Calculated properties

According to HSEsol, a neutral B-on-Mn antisite (B_Mn) in MnTaB4 (P6/mmm) (cell size N_atoms = 48) has a density of states within about 0.4 eV of the Fermi energy of 0.194 states/eV per atom, a spin polarization near EF of 0.94 % and a maximum atom-resolved spin moment of 3.574 μ_B.
According to HSE03, Te-site Se (Se_Te) (site 1 of 2) in Cu2BaTe2 (Pnma) (substituted fraction x = 1/16) has a theoretical largest energy gap near the Fermi level of 1.153 eV and a theoretical E_gap (HOMO-LUMO) of 1.153 eV.
According to DFT-LDA, CuAg7(100) surface (Cmmm) (film 7.8 angstroms in thickness) has a vacuum work function of 4.73 eV.
At the DFT-LDA level, NaAuO2 (Cmcm) (remark: doubtful: it includes the strain energy of another functional's geometry) shows a heat of formation of -0.98 eV per atom.
According to DFT (PBEsol), BiGa2In6(010) surface (C2/m) (film 4.7 angstroms in thickness) has a ⟨dNN⟩ of 2.899 angstrom, a z_max − z_min of the slab's atomic positions of 3.134 angstrom and a closest atom–atom distance of 2.824 angstrom.
According to r2SCAN meta-GGA, Mn substituting for Al in double perovskite Sr2AlTaO6 (Fm-3m) (1 in 4) (remark: doubtful) has a net μ_spin per cell of 4 μ_B and a maximum atom-resolved spin moment of 3.688 μ_B.
At the DFT (PBEsol) level, Cu2CaSrAs2 (P-3m1) shows a K0 of 68 GPa.
According to HSE06 hybrid DFT, Ba2CN2I2(010) surface (C2/m) (film 9.5 angstroms in thickness) has a theoretical E_gap of 4.06 eV.
At the WC level, a neutral Mg-on-Bi antisite (Mg_Bi) in BiMg2N (R-3m) (28-atom supercell, elemental reference states) (remark: doubtful: it includes the strain energy of another functional's geometry) shows a defect formation energy of 0.22 eV.
At the r2SCAN+rVV10 level, Pt-site Al (Al_Pt) in CuPtZr4 (P4/mmm) (substituted fraction x = 1/4) shows a substitutional energy of 1.83 eV.
At the r2SCAN+D3(BJ) level, a neutral Li-on-Na antisite (Li_Na) in InLi2NaF6 (R3) (40-atom supercell, elemental reference states) shows a defect formation energy of -0.08 eV.
At the r2SCAN meta-GGA level, the (100) surface of TaRuAu (I4mm) (13.2 Å film) shows a surface energy γ of 2.65 J/m².
At the GW (G0W0 from PBE) level, Al3AsP2 (Cc) shows a theoretical E_gap of 2.17 eV.
At the AM05 level, Au-site Ga (Ga_Au) (site 4 of 4) in In2CuAu9 (P4/mmm) (substituted fraction x = 1/18) (remark: doubtful: it includes the strain energy of another functional's geometry) shows a substitutional energy of -0.10 eV.
At the r2SCAN meta-GGA level, a neutral As vacancy defect (Vac_As) (next to 4 In) in AlIn3P2As2 (P3m1) (cell size N_atoms = 32) (remark: doubtful: the moment doesn't fit the electron count, so bands are partly filled on this k-mesh) shows a net μ_spin per cell of 0.759 μ_B and a maximum atom-resolved spin moment of 0.088 μ_B.
At the DFT (PBEsol) level, Sc-site Nb (Nb_Sc) in ZnAu2Sc (Fm-3m) (12.5% Nb doping) shows a density of states within about 0.4 eV of the Fermi energy of 0.466 states/eV per atom.
At the r2SCAN meta-GGA level, the (10-10) surface of TiCu2Al (P63/mmc) (7.1 Å film) shows a vacuum work function of 4.01 eV.
At the r2SCAN meta-GGA level, Sn4Ge4SeSTe6 (Pm) shows a median of the energy distribution of optical transitions of 1.584 eV.
At the HSE06 hybrid DFT level, NiHfSi (R-3m) shows an electron effective mass of 0.60 m0.
At the DFT (PBEsol) level, a (10-11)-oriented film of AuRh2Y4 (thickness ≈ 12 Å, indices referred to the ordered cell) shows a density of states within about 0.2 eV of the Fermi energy of 0.776 states/eV per atom.
According to HSE06 hybrid DFT, a (010)-oriented film of AlIrLa (thickness ≈ 8 Å, indices referred to the ordered cell) has a vacuum work function of 2.99 eV.
At the rev-vdW-DF2 level, Ga2Ni2Ca(100) surface (P4/nmm) (film 8.2 angstroms in thickness) (remark: doubtful: it includes the strain energy of another functional's geometry) shows a surface energy γ of 1.26 J/m².
According to mBEEF, Si-site Ga (Ga_Si) in a sheet of SiS2 (11.1% Ga doping) has a vacuum work function of 6.83 eV.
According to rVV10, SnVS4 (P2/c) has a density of states within about 0.4 eV of the Fermi energy of 0.420 states/eV per atom, a spin polarization near EF of 64.78 % and a maximum atom-resolved spin moment of 0.922 μ_B.
At the DFT (PBEsol) level, Cd2SeTe (I-42d) shows an electron effective mass of 0.05 m0.
At the r2SCAN meta-GGA level, N-site Cl (Cl_N) in B1 AlN (6.25% Cl doping) shows a cell length a of 4.129 angstrom, a mean dopant–neighbour distance over the 6 closest atoms of 2.252 angstrom and a relative change in volume per atom of 6.928 %.
According to DFT (PBEsol), a neutral Mg vacancy defect (Vac_Mg) in MgS (F-43m) (in the magnesium-rich limit, using a cell of 54 atoms) has a defect formation energy of 6.20 eV.
At the r2SCAN meta-GGA level, neutral C at an interstitial site (C_i) in Co2BaB2 (I4/mmm) (cell size N_atoms = 25) shows a maximum host-atom displacement of 0.600 angstrom.
At the r2SCAN meta-GGA level, Rh2MnMg (P4/mmm) shows a density of states within about 0.4 eV of the Fermi energy of 0.640 states/eV per atom and a maximum atom-resolved spin moment of 3.940 μ_B.
According to optB86b-vdW, In-site Ga (Ga_In) (next to 2 In, 6 La and 4 Rh) in In3Rh2La2 (C2/m) (8.33% Ga doping) has a density of states within about 0.4 eV of the Fermi energy of 0.648 states/eV per atom.
At the DFT (PBEsol) level, Se substituting for Sb (site 3 of 5) in In2Ga4AsSb5 (P3m1) (1 in 15) (remark: doubtful) shows a substitutional energy of -0.66 eV.
According to rev-vdW-DF2, Al2PdIr2FeTi2 (P-4m2) has a density of states within about 0.4 eV of the Fermi energy of 0.548 states/eV per atom, a spin polarization near EF of 28.86 % and a maximum atom-resolved spin moment of 0.748 μ_B.